Simulation summary

- H-Ge(111) surface with each top Ge atom singly terminated, etch step (*Ge)2GeCl2 + HCl(g) → (*Ge)GeCl3 + *GeH (HCl breaking the Ge-Ge back bond; once the site has reacted with 1 HCl), periodic slab with a lateral area of 1.25 nm²: transition-state theory on rev-vdW-DF2//r2SCAN+rVV10 (remark: r2SCAN+rVV10 missed its lab check on barriers) log₁₀[r(1 Torr, 25 °C)/s⁻¹] for reaction from the gas phase (r per free site) -18.3, log₁₀[r(1 Torr, 250 °C)/s⁻¹] for reaction from the gas phase (r per free site) -9.0, log₁₀[r(1 Torr, 600 °C)/s⁻¹] for reaction from the gas phase (r per free site) -3.9, log₁₀ of the surface reaction rate constant k (s⁻¹) from the adsorbed state at 25 °C -12.9, log₁₀ of the surface reaction rate constant k (s⁻¹) from the adsorbed state at 250 °C -2.1
- SiO2 (amorphous, F coverage 4.1 nm⁻²), etch step (*O)2SiF2 + ClF3(g) → (*O)SiF3 + *OClF2 (ClF3 breaking the Si-O back bond), Si site with initial bond lengths Si-F 1.56, 1.58 Å and Si-O 1.60, 1.61 Å, breaking the 1.61 Å bond, 1.45 nm² cell: transition-state theory on RPBE//r2SCAN+rVV10 (remark: r2SCAN+rVV10 missed its lab check on barriers; a lower path may exist; one patch of a glass that a learned potential made; one site of one small amorphous model; the surface is metastable, as it has a lower form) log₁₀[r(1 Torr, 25 °C)/s⁻¹] for reaction from the gas phase (r per free site) -19.3, log₁₀[r(1 Torr, 250 °C)/s⁻¹] for reaction from the gas phase (r per free site) -10.8, log₁₀[r(1 Torr, 600 °C)/s⁻¹] for reaction from the gas phase (r per free site) -6.0
- hydroxylated monoclinic HfO2(-111) with 2.3×10¹⁴ cm⁻² terminal and 2.3×10¹⁴ cm⁻² bridging OH groups, reaction O-H* + InMe3 → O-InMe2* + CH4 (first ligand exchange), 1.31 nm² slab cell: transition-state theory on RPBE//r2SCAN+rVV10 (remark: r2SCAN+rVV10 missed its lab check on barriers) log10 of the gas-surface reaction rate in s⁻¹ per free site at a reactant gas pressure of 1 Torr and 100 °C -15.9, log10 of the gas-surface reaction rate in s⁻¹ per free site at a reactant gas pressure of 1 Torr and 200 °C -12.8, log10 of the gas-surface reaction rate in s⁻¹ per free site at a reactant gas pressure of 1 Torr and 300 °C -10.8, log10 of the gas-surface reaction rate in s⁻¹ per free site at a reactant gas pressure of 1 Torr and 400 °C -9.3
- otherwise clean AlN(10-10), reaction Al(CH3)3(g) + NH2* → NH(Al(CH3)2)* + CH4(g) (exchange with a surface group; the two bonds swap partners) at a surface Al atom, a neighbouring N bears H, 1.23 nm² cell: transition-state theory on HSE06-D3(BJ)//r2SCAN+rVV10 (remark: not checked against measurements) log10 of the gas-surface reaction rate in s⁻¹ per free site at a reactant gas pressure of 1 Torr and 1100 °C 1.6, log10 of the gas-surface reaction rate in s⁻¹ per free site at a reactant gas pressure of 1 Torr and 1350 °C 1.2, log10 of the gas-surface reaction rate in s⁻¹ per free site at a reactant gas pressure of 1 Torr and 1600 °C 1.0, log10 k (s⁻¹) for barrier crossing from the adsorbed state, 1100 °C 7.3, log10 k (s⁻¹) for barrier crossing from the adsorbed state, 1350 °C 8.3, log10 k (s⁻¹) for barrier crossing from the adsorbed state, 1600 °C 9.0
- otherwise clean GaSb(110) surface, reaction AsH3(g) + CH3* → AsH2* + CH4(g) (exchange with a surface group; the molecule's H atom bonds to the surface group's C atom, and the rest of the molecule stays on the surface) at a surface Ga atom, neighbouring Sb atom carrying H, lateral cell area 1.58 nm²: transition-state theory on r2SCAN+rVV10 (remark: not checked against measurements) log10 of the gas-surface reaction rate in s⁻¹ per free site at a reactant gas pressure of 1 Torr and 400 °C -1.5, log10 of the gas-surface reaction rate in s⁻¹ per free site at a reactant gas pressure of 1 Torr and 550 °C -0.9, log10 of the gas-surface reaction rate in s⁻¹ per free site at a reactant gas pressure of 1 Torr and 700 °C -0.5, log10 k (s⁻¹) for barrier crossing from the adsorbed state, 400 °C 3.9, log10 k (s⁻¹) for barrier crossing from the adsorbed state, 550 °C 5.3, log10 k (s⁻¹) for barrier crossing from the adsorbed state, 700 °C 6.3
- clean (110) surface of InAs, reaction GeH4(g) → GeH3* + H* (dissociative adsorption; GeH3 goes to the In atom and H to the As atom) at two bonded surface atoms (bare In and bare As), 1.57 nm² slab cell: transition-state theory on rev-vdW-DF2//r2SCAN+rVV10 (remark: r2SCAN+rVV10 missed its lab check on barriers) log10 of the gas-surface reaction rate in s⁻¹ per free site at a reactant gas pressure of 1 Torr and 400 °C -3.3, log10 of the gas-surface reaction rate in s⁻¹ per free site at a reactant gas pressure of 1 Torr and 550 °C -2.0, log10 of the gas-surface reaction rate in s⁻¹ per free site at a reactant gas pressure of 1 Torr and 700 °C -1.0, log10 k (s⁻¹) for barrier crossing from the adsorbed state, 400 °C 4.1, log10 k (s⁻¹) for barrier crossing from the adsorbed state, 550 °C 5.6
- hydroxylated rutile SnO2(110), with 4.7 terminal OH and 4.7 bridging OH per nm², reaction O-H* + WF6 → O-WF5* + HF (first ligand exchange), 1.29 nm² cell: transition-state theory on rev-vdW-DF2//r2SCAN+rVV10 (remark: r2SCAN+rVV10 missed its lab check on barriers; sensitive to the slab's thickness; the products lie above the transition state) log10 of the gas-surface reaction rate in s⁻¹ per free site at a reactant gas pressure of 1 Torr and 100 °C 2.1, log10 of the gas-surface reaction rate in s⁻¹ per free site at a reactant gas pressure of 1 Torr and 200 °C 1.8, log10 of the gas-surface reaction rate in s⁻¹ per free site at a reactant gas pressure of 1 Torr and 300 °C 1.7, log10 of the gas-surface reaction rate in s⁻¹ per free site at a reactant gas pressure of 1 Torr and 400 °C 1.6, log10 of the rate constant in s⁻¹ from an intermediate at 100 °C 4.4, log10 of the rate constant in s⁻¹ from an intermediate at 200 °C 6.4
- H-terminated Si(100)-(2×1) (one H per dimer atom), etch step (*Si)2(*SiH)Si• + SF6(g) → (*Si)2(*SiH)SiF + SF5(g) (the dangling bond taking F from SF6), periodic slab with a lateral area of 1.18 nm²: transition-state theory on RPBE//r2SCAN+rVV10 (remark: r2SCAN+rVV10 missed its lab check on barriers; semilocal DFT tends to lower or remove radicals' barriers) log₁₀[r(1 Torr, 25 °C)/s⁻¹] for reaction from the gas phase (r per free site) 1.0, log₁₀[r(1 Torr, 250 °C)/s⁻¹] for reaction from the gas phase (r per free site) 2.2, log₁₀[r(1 Torr, 600 °C)/s⁻¹] for reaction from the gas phase (r per free site) 3.1
- hydroxylated hexagonal-phase La2O3 (0001) (OH coverage = 10.0 nm⁻²), reaction O-AlMe(OiPr)* + H2O → O-Al(OH)(OiPr)* + CH4 (co-reactant's ligand exchange; following O-H* + AlMe2(OiPr) → O-AlMe(OiPr)* + CH4; the grafted Al is bonded to one O and one OH of the surface), 1.20 nm² slab cell: transition-state theory on rev-vdW-DF2//r2SCAN+rVV10 (remark: r2SCAN+rVV10 missed its lab check on barriers) log10 of the gas-surface reaction rate in s⁻¹ per free site at a reactant gas pressure of 1 Torr and 100 °C -4.1, log10 of the gas-surface reaction rate in s⁻¹ per free site at a reactant gas pressure of 1 Torr and 200 °C -3.0, log10 of the gas-surface reaction rate in s⁻¹ per free site at a reactant gas pressure of 1 Torr and 300 °C -2.2, log10 of the gas-surface reaction rate in s⁻¹ per free site at a reactant gas pressure of 1 Torr and 400 °C -1.6, log10 k (s⁻¹) for barrier crossing from the adsorbed state, 100 °C -1.7, log10 k (s⁻¹) for barrier crossing from the adsorbed state, 200 °C 1.3
- Al2O3 (amorphous, clean surface), etch step *AlCl2 + HCl(g) → *AlCl2-Cl + H (on 1 O) (HCl splitting its H-Cl bond; once the site has reacted with 2 HCl), at a site with one Al that starts bonded to O at 1.84, O at 1.87, O at 1.90, Cl at 2.12 and Cl at 2.39 Å, 1.11 nm² cell: transition-state theory on r2SCAN+rVV10 (remark: not checked against measurements; a barrierless path may exist; a higher saddle may lie on the way; a lower path may exist; one patch of a glass that a learned potential made) log₁₀[r(1 Torr, 250 °C)/s⁻¹] for reaction from the gas phase (r per free site) 2.9, log₁₀[r(1 Torr, 600 °C)/s⁻¹] for reaction from the gas phase (r per free site) 2.6, log₁₀ of the surface reaction rate constant k (s⁻¹) from the adsorbed state at 25 °C 0.7, log₁₀ of the surface reaction rate constant k (s⁻¹) from the adsorbed state at 250 °C 5.7, log₁₀ of the surface reaction rate constant k (s⁻¹) from the adsorbed state at 600 °C 8.3
- clean GaN(0001)-(2×2) with Ga adatoms, reaction SiH2Cl2(g) → SiH2Cl* + Cl* (dissociative adsorption; SiH2Cl goes to the Ga adatom and Cl to the Ga rest atom) at an adatom and the nearest rest atom (bare Ga and bare Ga), 1.05 nm² slab cell: transition-state theory on HSE06-D3(BJ)//r2SCAN+rVV10 (remark: r2SCAN+rVV10 missed its lab check on barriers) log10 of the gas-surface reaction rate in s⁻¹ per free site at a reactant gas pressure of 1 Torr and 900 °C 4.5, log10 of the gas-surface reaction rate in s⁻¹ per free site at a reactant gas pressure of 1 Torr and 1100 °C 4.1
- bare cubic TaN(100), distorted, etch step CH3F(g) → CH3 (on 1 Ta) + F (on 1 Ta) (CH3F breaking its C-F bond), lateral cell area of 1.54 nm²: transition-state theory on rev-vdW-DF2//r2SCAN+rVV10 (remark: not checked against measurements; its electronic state is in doubt; the ideal slab's distortion is peculiar to this cell) log10 of the rate of passing over the activation barrier in s⁻¹ per available site, gas reactant at 1 Torr, 25 °C -0.4, log10 of the rate of passing over the activation barrier in s⁻¹ per available site, gas reactant at 1 Torr, 250 °C 1.1, log10 of the rate of passing over the activation barrier in s⁻¹ per available site, gas reactant at 1 Torr, 600 °C 2.1, log10 k (k in s⁻¹) at 25 °C, starting from the adsorbed state 7.1, log10 k (k in s⁻¹) at 250 °C, starting from the adsorbed state 9.8
- (0001) face of beta-Si3N4 carrying 6.0 NH2 and 6.0 NH groups per square nanometer, etch step (*N)2(*NH)SiBr + H2O(g) → (*N)2(*NH)Si(OH) + HBr(g) (H2O replacing Br), periodic slab with a lateral area of 1.50 nm²: transition-state theory on HSE06-D3(BJ)//r2SCAN+rVV10 with a ωB97M-V cluster correction (remark: r2SCAN+rVV10 missed its lab check on barriers; the saddle may be that of another motion) log₁₀[r(1 Torr, 25 °C)/s⁻¹] for reaction from the gas phase (r per free site) -16.7, log₁₀[r(1 Torr, 250 °C)/s⁻¹] for reaction from the gas phase (r per free site) -8.0, log₁₀[r(1 Torr, 600 °C)/s⁻¹] for reaction from the gas phase (r per free site) -3.2, log₁₀ of the surface reaction rate constant k (s⁻¹) from the adsorbed state at 25 °C -12.9, log₁₀ of the surface reaction rate constant k (s⁻¹) from the adsorbed state at 250 °C -1.3, log₁₀ of the surface reaction rate constant k (s⁻¹) from the adsorbed state at 600 °C 4.9
- Ge(001)-(2×1):H surface, apart from the reacting sites, reaction SiH2Cl2(g) → SiH2Cl* + Cl* (dissociative adsorption; SiH2Cl goes to the Ge atom and Cl to the Sn atom) at neighbouring atoms of two dimers in one row (bare Ge and bare Sn), 2.56 nm² slab cell: transition-state theory on RPBE//r2SCAN+rVV10 (remark: r2SCAN+rVV10 missed its lab check on barriers) log10 of the gas-surface reaction rate in s⁻¹ per free site at a reactant gas pressure of 1 Torr and 300 °C -6.4, log10 of the gas-surface reaction rate in s⁻¹ per free site at a reactant gas pressure of 1 Torr and 400 °C -5.2, log10 of the gas-surface reaction rate in s⁻¹ per free site at a reactant gas pressure of 1 Torr and 500 °C -4.4
- hydroxyl-covered β-Ga2O3(010) surface bearing 5.8 terminal and 5.8 bridging OH groups nm⁻², reaction O-H* + WF6 → O-WF5* + HF (first ligand exchange), 1.37 nm² slab cell: transition-state theory on RPBE//r2SCAN+rVV10 (remark: r2SCAN+rVV10 missed its lab check on barriers; a higher saddle may lie on the way; a lower path may exist) log10 of the gas-surface reaction rate in s⁻¹ per free site at a reactant gas pressure of 1 Torr and 100 °C -10.8, log10 of the gas-surface reaction rate in s⁻¹ per free site at a reactant gas pressure of 1 Torr and 200 °C -8.5, log10 of the gas-surface reaction rate in s⁻¹ per free site at a reactant gas pressure of 1 Torr and 300 °C -6.9, log10 of the gas-surface reaction rate in s⁻¹ per free site at a reactant gas pressure of 1 Torr and 400 °C -5.8
- clean GaP(110) surface, etch step *PH + HCl(g) → Cl (on 1 Ga) + *PH-H (HCl splitting its H-Cl bond; once the site has reacted with 1 HCl), lateral cell area of 1.25 nm²: transition-state theory on rev-vdW-DF2//r2SCAN+rVV10 (remark: not checked against measurements) log10 of the rate of passing over the activation barrier in s⁻¹ per available site, gas reactant at 1 Torr, 250 °C 1.9, log10 of the rate of passing over the activation barrier in s⁻¹ per available site, gas reactant at 1 Torr, 600 °C 2.4, log10 k (k in s⁻¹) at 25 °C, starting from the adsorbed state -1.2, log10 k (k in s⁻¹) at 250 °C, starting from the adsorbed state 5.0, log10 k (k in s⁻¹) at 600 °C, starting from the adsorbed state 8.3
- (0001)-oriented LaF3 surface, ligand transfer F* + NbCl5 → Cl* + NbFCl4, which hands Cl to a top La atom (originally bonded to 9 F), lateral cell area of 1.33 nm²: transition-state theory on rev-vdW-DF2//r2SCAN+rVV10 (remark: r2SCAN+rVV10 missed its lab check on barriers; a higher saddle may lie on the way; a lower path may exist; the products lie above the transition state) log10 of the rate of passing over the activation barrier in s⁻¹ per available site, gas reactant at 1 Torr, 350 °C 2.4, log10 k (k in s⁻¹) at 150 °C, starting from the adsorbed state 0.5, log10 k (k in s⁻¹) at 250 °C, starting from the adsorbed state 2.6, log10 k (k in s⁻¹) at 350 °C, starting from the adsorbed state 4.1
- β-ZrF4(100), ligand transfer F* + TiCl4 → Cl* + TiFCl3, which hands Cl to a top Zr atom (originally bonded to 6 F; already with 2 Cl in place of as many F), 1.54 nm² cell: transition-state theory on HSE06-D3(BJ)//r2SCAN+rVV10 (remark: r2SCAN+rVV10 missed its lab check on barriers; a higher saddle may lie on the way; other bonds change too; the barrier may be largely the molecule's release from another site; the products lie above the transition state; the saddle may be that of another motion) log10 of the rate of passing over the activation barrier in s⁻¹ per available site, gas reactant at 1 Torr, 150 °C 3.4, log10 of the rate of passing over the activation barrier in s⁻¹ per available site, gas reactant at 1 Torr, 250 °C 2.7, log10 of the rate of passing over the activation barrier in s⁻¹ per available site, gas reactant at 1 Torr, 350 °C 2.3, log10 k (k in s⁻¹) at 150 °C, starting from the adsorbed state 7.5, log10 k (k in s⁻¹) at 250 °C, starting from the adsorbed state 8.4, log10 k (k in s⁻¹) at 350 °C, starting from the adsorbed state 9.0
- Co(0001) surface, no adsorbates or surface termination groups, reaction SiCl4 → SiCl3* + Cl* (dissociative adsorption), 0.84 nm² slab cell: transition-state theory on rev-vdW-DF2//r2SCAN+rVV10 (remark: r2SCAN+rVV10 missed its lab check on barriers) log10 of the gas-surface reaction rate in s⁻¹ per free site at a reactant gas pressure of 1 Torr and 100 °C 0.6, log10 of the gas-surface reaction rate in s⁻¹ per free site at a reactant gas pressure of 1 Torr and 200 °C 0.9, log10 of the gas-surface reaction rate in s⁻¹ per free site at a reactant gas pressure of 1 Torr and 300 °C 1.1, log10 of the gas-surface reaction rate in s⁻¹ per free site at a reactant gas pressure of 1 Torr and 400 °C 1.3, log10 k (s⁻¹) for barrier crossing from the adsorbed state, 100 °C 6.5, log10 k (s⁻¹) for barrier crossing from the adsorbed state, 200 °C 7.8
- bare anatase TiO2(101), reaction NH3 → NH2* + H* (dissociative adsorption), 1.16 nm² cell: transition-state theory on r2SCAN+rVV10 (remark: this method missed its lab check on barriers) log10 of the pseudo-first-order rate constant (s⁻¹) for reaction of a free site with the gas at 1 Torr and 400 °C 2.5, log10 k for the surface reaction of the adsorbed reactant (k in s⁻¹, 100 °C) -3.7, log10 k for the surface reaction of the adsorbed reactant (k in s⁻¹, 200 °C) -0.4, log10 k for the surface reaction of the adsorbed reactant (k in s⁻¹, 300 °C) 1.8, log10 k for the surface reaction of the adsorbed reactant (k in s⁻¹, 400 °C) 3.3
- Si0.5Ge0.5(100)-(2×1), with one F on each dimer atom, etch step (*Si)GeF3 + HF(g) → *SiH + GeF4(g) (HF breaking the last Ge-Si back bond; once the site has reacted with 2 F2), at the Ge that starts bonded to F at 1.70, F at 1.76, F at 1.76, F at 2.27 and Si at 2.37 Å, whose 2.37 Å bond breaks, 1.22 nm² cell: transition-state theory on RPBE//r2SCAN+rVV10 (remark: r2SCAN+rVV10 missed its lab check on barriers; one random arrangement of the alloy) log₁₀[r(1 Torr, 25 °C)/s⁻¹] for reaction from the gas phase (r per free site) -31.1, log₁₀[r(1 Torr, 250 °C)/s⁻¹] for reaction from the gas phase (r per free site) -16.7, log₁₀[r(1 Torr, 600 °C)/s⁻¹] for reaction from the gas phase (r per free site) -8.9
- GaF3(01-12) surface at a six-coordinate site, ligand transfer F* + SiHCl(CH3)2 → Cl* + SiHF(CH3)2, which hands Cl to a top Ga atom (originally bonded to 6 F), lateral cell area of 2.01 nm²: transition-state theory on r2SCAN+rVV10 (remark: this method missed its lab check on barriers; a lower path may exist) log10 of the rate of passing over the activation barrier in s⁻¹ per available site, gas reactant at 1 Torr, 250 °C 2.1, log10 of the rate of passing over the activation barrier in s⁻¹ per available site, gas reactant at 1 Torr, 350 °C 1.8, log10 k (k in s⁻¹) at 150 °C, starting from the adsorbed state 1.2, log10 k (k in s⁻¹) at 250 °C, starting from the adsorbed state 3.4, log10 k (k in s⁻¹) at 350 °C, starting from the adsorbed state 4.9
- clean bixbyite Y2O3(111) surface, etch step CH2F2(g) → CH2F (on 1 O and 1 Y) + F (on 3 Y) (CH2F2 breaking its C-F bond), periodic slab with a lateral area of 1.94 nm²: transition-state theory on HSE06-D3(BJ)//r2SCAN+rVV10 (remark: not checked against measurements) log₁₀[r(1 Torr, 250 °C)/s⁻¹] for reaction from the gas phase (r per free site) -7.8, log₁₀[r(1 Torr, 600 °C)/s⁻¹] for reaction from the gas phase (r per free site) -3.5, log₁₀ of the surface reaction rate constant k (s⁻¹) from the adsorbed state at 25 °C -16.6, log₁₀ of the surface reaction rate constant k (s⁻¹) from the adsorbed state at 250 °C -3.8, log₁₀ of the surface reaction rate constant k (s⁻¹) from the adsorbed state at 600 °C 3.1
- H-covered 4H-SiC(000-1), reaction NH2(g) + H* → NH3(g) (abstraction by a radical) at a surface C atom, 0.98 nm² cell: transition-state theory on RPBE//r2SCAN+rVV10 (remark: r2SCAN+rVV10 missed its lab check on barriers) log10 of the pseudo-first-order rate constant (s⁻¹) for reaction of a free site with the gas at 1 Torr and 1100 °C 4.1, log10 of the pseudo-first-order rate constant (s⁻¹) for reaction of a free site with the gas at 1 Torr and 1350 °C 4.2, log10 of the pseudo-first-order rate constant (s⁻¹) for reaction of a free site with the gas at 1 Torr and 1600 °C 4.4